{"formula": "Mn-Pt-Al compound MnPt2Al", "sg": "Cmmm, #65", "case": "under biaxial strain of +3% in the (010) plane", "xc": "HSE", "remark": "not the ground state", "magnetization M [μB/atom]": 1.19}
{"formula": "TiVO4 (titanium vanadium oxide)", "sg": "P212121, #19", "xc": "HSE", "magnetization M [μB/atom]": 0.17}
{"formula": "Mn-Ir-Pt-Sn compound Mn4Ir3PtSn4", "sg": "P-43m, #215", "case": "moments at tetrahedral angles", "xc": "HSE", "magnetization M [μB/atom]": 0.00}
{"formula": "CoPtCu6", "sg": "P-6m2", "case": "on the lattice of CoPtNi6", "xc": "GGA-PBEsol", "magnetization M [μB/atom]": 0.17}
{"formula": "beta-oxygen", "case": "pressurized to 1 GPa", "xc": "TASK", "magnetization M [μB/atom]": 1.00}
{"formula": "gadolinium cuprate", "sg": "I4/mmm, #139", "case": "uniaxial strain ∥ [100]: -0.8%", "xc": "HSE", "magnetization M [μB/atom]": 1.99}
{"formula": "MnFe11Co4Pd2Ni2", "sg": "I4mm, #107", "xc": "BEEF-vdW", "magnetization M [μB/atom]": 1.99}
{"formula": "Ta-Mo-Co-Cu compound TaMoCo5Cu", "sg": "P4/mmm, #123", "xc": "DFT-LDA", "magnetization M [μB/atom]": 0.00}